Calculated properties

According to GGA-PBEsol, S5Se3Sn4 (Cm) (ε_biax = -2% in the (001) plane) has an average electron effective mass of 0.35 m₀. At the GGA-PBEsol level, CdK4P2 (R-3m) (ε_[11-20] = -1.6%, uniaxial) shows an E_strained − E_unstrained of 0.736 meV per atom and a uniaxial stress (tension positive) of -0.421 GPa. At the GGA-PBE level, O6RuSr2Ti (I4/m) shows a V/N of 12.2 Å³/atom. At the GGA-PBEsol level, InLa2Ni2 (P4/mbm) (+3.38% shear, axes [100] and [001]) shows a ⟨d_NN⟩ of 2.770 angstrom, a shortest Ni–neighbor distance in the first coordination shell of 2.575 angstrom and a longest Ni–neighbour distance in the first coordination sphere of 3.017 angstrom.